Simulation summary

Calculations on Zn-doped Σ11 (113)[1-10] symmetric tilt grain boundary in fcc Cu (substituting on the most compressed Cu site, one solute atom per 0.85 nm²) with r²SCAN (remark: this method missed its lab check) yield an energy change on moving the solute from a substitutional site in bulk Cu to the segregation site of 0.00 eV.